DFT results

## bct Fe₃B
DFT-r2SCAN results
compression modulus: 190 GPa

## BaSr₂Si₃O₉ (P1̄)
DFT-r2SCAN results
compression modulus: 75 GPa

## Co4ZnGa11 (P2/m)
DFT-r2SCAN results
compression modulus: 114 GPa

## Zn₂Si₂As₃P (C2)
DFT-r2SCAN results
compression modulus: 81 GPa

## Ni₃PtO (Pm3̄m)
DFT-r2SCAN results
compression modulus: 168 GPa

## Bi₂MgTiO₆ (R3)
DFT-r2SCAN results
compression modulus: 100 GPa

## C₂H₂AgClN₂S₂ (P2₁2₁2₁)
r2SCAN+rVV10 results
compression modulus: 21 GPa

## Ti₅Co₆Cu (Immm)
DFT-r2SCAN results
compression modulus: 165 GPa

## BaPbHgO₂Br₂ (Cm)
r2SCAN+rVV10 results
compression modulus: 39 GPa

## CaGa₂Bi (P4/mmm)
DFT-r2SCAN results
compression modulus: 43 GPa

## Nb₇Te₁₂ (C2/m)
r2SCAN+rVV10 results
compression modulus: 48 GPa

## Co₆NiP₄ (P6̄m2)
DFT-r2SCAN results
compression modulus: 232 GPa

## Sc₈Co₂Ru (C2/m)
DFT-r2SCAN results
compression modulus: 86 GPa

## La₄PdAu₃ (Pmm2)
DFT-r2SCAN results
compression modulus: 70 GPa

## Sr₆CaHf(BO₃)₆ (R3̄)
DFT-r2SCAN results
compression modulus: 69 GPa

## Zn₄GaAl₄ (I4/mmm)
DFT-r2SCAN results
compression modulus: 85 GPa

## NbVCu2Si4 (P4mm)
DFT-r2SCAN results
compression modulus: 171 GPa

## Mo4InAlC2 (P-6m2)
DFT-r2SCAN results
compression modulus: 194 GPa

## C12H16Cl4N2Pd (C2/m)
r2SCAN+rVV10 results
compression modulus: 14 GPa

## Y₅Fe₂Te₂ (Cmcm)
r2SCAN+rVV10 results
compression modulus: 62 GPa

## Sc₂NiP (Amm2)
DFT-r2SCAN results
compression modulus: 118 GPa

## ErZnAsO (P4/nmm)
DFT-r2SCAN results
compression modulus: 87 GPa

## BaMgAu (P4/nmm)
DFT-r2SCAN results
compression modulus: 18 GPa

## SrScS₂ (R3̄m)
DFT-r2SCAN results
compression modulus: 76 GPa